compound, symmetry, case, functional, zero-phonon line for hole capture in charge state 0 [eV], reorganisation energy λ for hole capture by a centre of charge 0 [eV], average phonon energy ⟨ħω⟩ for hole trapping at a defect of charge 0 [meV], "Huang–Rhys factor S (lower bound, hole capture, q = 0)", classical hole capture barrier (q = 0) [eV], emission maximum assuming radiative hole capture by a center of charge 0 [eV]
chalcostibite CuSbS2, Pnma, Co on Cu's site, r2SCAN+rVV10 with HSE06 band edges, 1.00, 0.21, 20, 10.6, 0.75, 0.79